Q: What does WC give for GaNiZn in P4_2/mmc?
A: The volume is 14.7 Å³/atom.

Task: estimate the r2SCAN result for Pt2InGaSi2 in P21/m (2 + 2 superlattice).
Answer: volume 17.7 Å³/atom